First-principles data

In3GaS4 (Pm)
functional: PBE+D3(BJ)
remark: without LO-TO splitting
highest phonon wavenumber at q = 0 (without LO–TO splitting): 325 cm-1

Pb6C5Ge (P3m1)
functional: r2SCAN
remark: doubtful: it includes the strain energy of another functional's geometry
formation energy per atom: 1.25 eV/atom

Nb4C3Hf (P63/mmc)
functional: PET-OMat-S (machine-learned potential)
remark: without LO-TO splitting
highest phonon wavenumber at q = 0 (without LO–TO splitting): 625 cm-1

wurtzite aluminium nitride (P63mc)
functional: HSE06
theoretical minimum vertical band gap: 5.554 eV
measured: band gap = 6.2 eV (adamantine, 300 K)

Mn2AsPS6, two-dimensional structure, +1.5% equibiaxial in-plane strain
functional: LDA
ionisation energy: 5.39 eV

PtCuAl (Fmmm)
functional: PBE
remark: doubtful
density of states within about 0.2 eV of the Fermi energy: 0.290 states/eV per atom

CaGa2 (R-3m)
functional: PBE
density of states within about 0.2 eV of the Fermi energy: 0.503 states/eV per atom
average Fermi velocity: 6.784 10⁵ m/s

VOSe (Cmmm), [100] axis strained uniaxially by -2.4%
functional: PBEsol
density of states within about 0.2 eV of the Fermi energy: 0.574 states/eV per atom
spin polarisation near the Fermi level: 69.55 %
largest local spin magnetic moment μ_spin: 1.094 μB
ΔE vs. the undeformed cell: 8.748 meV atom⁻¹
uniaxial stress (tension positive): -7.937 GPa

Li8PtO6 (R-3), under an applied pressure of 2.5 GPa
functional: PET-MAD-S 1.6 (machine-learned potential)
average volume per atom: 8.2 Å^3/atom

TaCoNi2Al2 (Amm2)
functional: AM05
average volume per atom: 12.5 Å^3/atom

chromium disilicide (CrSi2) (Fm-3m)
functional: WC
net spin moment: 0.76 Bohr magnetons per atom

Ge2SeTe (R-3m)
functional: PBEsol
D_calc: 6.202 g cm⁻³
mean nearest-neighbour distance: 2.836 angstrom
a: 4.059 angstrom
c: 19.81 angstrom
average Ge-site bond length (6 nearest neighbors): 2.868 angstrom